KNaRu2O6 (space group C2/c); PBEsol+DMFT (remark: not the ground state); largest lasting moment of a d shell in the paramagnet 0.710 μB; largest instantaneous moment of a d shell 1.571 μB
Al₂MgO₄ (space group Cmcm), vanadium at the Mg position, 1/10 substitution; GGA-PBEsol; net spin moment of the cell 3 μB; largest spin moment on one atom 2.254 μB
Ga₄In₄As₇Sb (space group Pm), neutral Vac_Ga (site 1 of 4), 32-atom cell, μi = μi(pure element); GGA-PBEsol (remark: doubtful); defect formation energy 2.10 eV
Sn₂STe (space group Pmc2₁); GGA-PBEsol; energy of formation -0.33 eV per atom